Calculated properties

1. SiBOxNy glass (Si:B = 79:21, O:N = 36:64): r2SCAN+rVV10 (remark: a learned potential made the glass) mass density 2.723 g/cm³, modulus of elasticity in tension 172 GPa, mean cation coordination number 3.78, mean nearest-neighbour bond distance 1.665 Å, formation energy relative to the pure elements -1.59 eV atom⁻¹
2. HfZrOxNy glass (Hf:Zr = 54:46, O:N = 67:33): r2SCAN with HSE06's shift (remark: a learned potential made the glass) calculated optical gap E_opt from Tauc extrapolation 3.49 eV, refractive index at a wavelength of 633 nm 2.406
3. As29Ge23S24Se24 glass: r²SCAN (remark: a learned potential made the glass) static relative permittivity 11.0
4. Si0.58Al0.3La0.12O1.79 glass: r²SCAN (remark: a learned potential made the glass) static relative permittivity 6.51
5. Zn0.67Ge0.17Ga0.16O1.25 glass: r2SCAN with HSE06's shift (remark: a learned potential made the glass) refractive index at a wavelength of 633 nm 1.946
6. Ag5As6Se89 glass: r2SCAN with HSE06's shift (remark: a learned potential made the glass) refractive index at a wavelength of 1550 nm 2.985
7. Ge40Se52Te8 glass: r2SCAN with HSE06's shift (remark: a learned potential made the glass) refractive index at a wavelength of 1550 nm 2.970
8. Sb40Se31Te29 glass: r²SCAN (remark: a learned potential made the glass) static relative permittivity 36.8